When the etch step (*NH)2(*O)SiF + HF(g) + HF(g) → (*NH)2SiF2 + *OH + HF(g) (HF breaking the Si-O back bond, with a second HF as the proton's relay; NH in place of two of the site's O neighbours) on OH-terminated SiO2(101) (α-cristobalite, single silanols, 4.9 OH nm⁻²) (A_cell = 1.63 nm²) is calculated with rev-vdW-DF2//r²SCAN+rVV10 (remark: r2SCAN+rVV10 missed its lab check on barriers; a higher saddle may lie on the way; the saddle covers only a later part of the step; the saddle covers only part of the step), the reverse barrier height measured from the adsorbed product state is 1.04 eV.